{"compound": "ScAl", "space_group": "Pm-3m", "system": "Ag diffusing by the vacancy mechanism, on Sc's site, paired with a vacancy of Sc", "method": "RPBE on r2SCAN geometries", "remark": "the same calculation in r2SCAN missed its lab check; the whole cell distorts, so it may depend on the cell's size; an upper bound", "diffusion activation energy at constant vacancy concentration [eV]": 1.29}
{"compound": "molybdenum phosphide", "space_group": "P-6m2", "system": "Ag diffusing by the vacancy mechanism, on P's site, paired with a vacancy of P", "method": "DFT-r2SCAN", "remark": "this method missed its lab check", "diffusion activation energy at constant vacancy concentration [eV]": 1.75}
{"compound": "Ru2Al3", "space_group": "I4/mmm", "system": "In migration by the vacancy mechanism, on Ru's site, paired with a vacancy of Ru", "method": "DFT-r2SCAN", "remark": "this method missed its lab check; an upper bound", "diffusion activation energy at constant vacancy concentration [eV]": 3.05}
{"compound": "NiAl", "space_group": "Pm-3m", "system": "Nb migration by the vacancy mechanism, on Ni's site, paired with a vacancy of Ni", "method": "DFT-r2SCAN", "remark": "this method missed its lab check; an upper bound", "diffusion activation energy at constant vacancy concentration [eV]": 2.66}